DFT results

gas-phase reaction WH$_{2}$(CH$_{3}$)$_{4}$ + H$_{2}$ → WH$_{3}$(CH$_{3}$)$_{3}$ + CH$_{4}$ by ωB97X-D3(BJ) -> W-H distance (new bond in the first product) 1.67 Å, W-H Mayer bond order (new bond in the first product) 0.93, Hirshfeld charge on the W in the first product 0.49 e, H-C distance (new bond in the second product) 1.10 Å, H-C Mayer bond order (new bond in the second product) 1.00
bare Mo(110) surface, ordered monolayer of the phosphonic acid C11H26NO3P (R-PO(OH)2 → RPO3H* + ½ H2, R = 11-aminoundecyl), coverage 4.77 molecules nm⁻², 1 per surface cell by rev-vdW-DF2 (remark: not checked against measurements) -> reaction energy per molecule (from the uncoated surface and the gas, negative if favourable) -3.80 eV, reaction energy per area (from the uncoated surface and the gas, negative if favourable) -18.1 eV/nm², work function of the uncoated surface 4.83 eV
Te on Si's site near the interface of pseudomorphic Si0.75Ge0.25 on Si(001), Si side of interface 1, 2.0 Å in, site bound to 4 Si by r2SCAN (remark: one site in one model; shallow levels aren't counted) -> stable charge with the Fermi level at the VBM of Si0.75Ge0.25 2 e, stable charge with the Fermi level at the CBM of Si0.75Ge0.25 0.00 e
amorphous Ga-Zn-O with Ga:Zn = 5:1, O atom (neighbours Ga at 1.79 Å (which has 4 O), Zn at 1.96 Å (4 O), Zn at 1.99 Å (4 O), Zn at 2.38 Å (5 O)), pristine structure from quench run 6, 1 eV line broadening, absolute energy scale set by the measured peak of ZnO by LAK with a full core hole on r²SCAN geometries (remark: not checked against measurements; a learned potential made the glass) -> peak cross-section of the O K-edge absorption (the only peak) 1.10 Mb
corundum (Al$_{2}$O$_{3}$), complex formed by C on the Al site and C on the O site, energetically preferred configuration in each charge state by HSE06 (remark: not checked against measurements) -> lowest principal value of the elastic dipole (positive if it expands the crystal) (charge -1, Fermi level at the valence band top) 3.2 eV, middle principal value of the elastic dipole (positive if it expands the crystal) (charge -1, Fermi level at the valence band top) 4.7 eV, highest principal value of the elastic dipole (positive if it expands the crystal) (charge -1, Fermi level at the valence band top) 8.1 eV
H-terminated Ge(001)-(2×1), reaction Ga(CH3)3(g) + H* → Ga(CH3)2* + CH4(g) (exchange with a surface group; the two bonds swap partners) at a surface Ge atom, surface cell area 2.56 nm² by HSE06-D3(BJ)//r²SCAN+rVV10 (remark: not checked against measurements) -> adsorption energy before reaction (negative if bound) -0.58 eV, reaction energy (from the separated reactants to the separated products) -1.28 eV, reaction energy (from the separated reactants to the adsorbed products, before desorption) -1.47 eV, desorption energy of the gaseous product 0.19 eV
gas-phase ligand exchange between HfI$_{4}$ and SiCl$_{4}$ to form HfClI$_{3}$ and SiCl$_{3}$I by r²SCAN-D4//ωB97X-D3(BJ) (remark: not checked against measurements) -> activation enthalpy at 298 K (from separated reactants, singlet path) 107.1 kJ/mol
cubic TaN [No. 225], unsupported Ø 0.42 nm nanowire with [111] axial orientation, made, 10-atom Ta$_{5}$N$_{5}$ repeat unit by RPBE on rescaled r²SCAN geometries -> density of states at the Fermi level (broadened, with the Fermi level inside its gap) 0.0002 states/(eV atom)
amorphous In-Zn-O with In:Zn = 1:5, O atom (bonded to 4 Zn; 3.33 Å from the defect) at an O vacancy (charge +2; the missing O was bonded to 1 In and 3 Zn; nearest metals Zn at 2.2 Å, In at 2.3 Å, Zn at 2.3 Å, Zn at 2.5 Å and Zn at 3.3 Å) by r2SCAN (remark: such values missed their lab check; a learned potential made the glass) -> quadrupole coupling C_Q of ¹⁷O 0.63 MHz, field-gradient asymmetry η 0.60
AlN (10$\bar{1}$0) face with all top aluminum sites singly occupied by NH$_{2}$ and all top nitrogen sites singly occupied by hydrogen, Cl atom (bonded to Mo; Cl-Mo 2.54 Å) of intact adsorbed MoO2Cl2, surface coverage 1.08 nm⁻² by HSE06 ΔSCF on r²SCAN+rVV10 geometries (remark: not checked against measurements) -> core-level Cl 2p3/2 binding-energy shift (relative to Cl bonded to Mo in gaseous MoO2Cl2) -4.55 eV
rearranged form of amorphous Si3N4 with NH2 and NH, one impact of a neutral 25 eV He atom, incident along the normal, on a line that passes 1.12 Å from N 4.2 Å below the top and 0.41 Å from Si 5.2 Å below the top, slab at 0 K, depths below the host's highest atom, negative above it by r²SCAN molecular dynamics (remark: the pseudopotentials make the closest collision's repulsion too low; one trajectory, not a mean; a learned potential made the glass) -> depth of the projectile (at 54.3 fs) -1.18 Å
In-Ga-Zn oxide (amorphous, 2:1:2 metal atomic ratio), O atom (bonded to 2 In and 1 Ga; 3.83 Å from the defect) at interstitial H (charge +1; as a hydroxyl; nearest metals Ga at 2.4 Å, Zn at 2.4 Å, Ga at 2.9 Å, Zn at 3.0 Å and In at 3.3 Å) by HSE06 on r²SCAN geometries (remark: such values missed their lab check; a learned potential made the glass) -> quadrupole coupling C_Q of ¹⁷O 6.07 MHz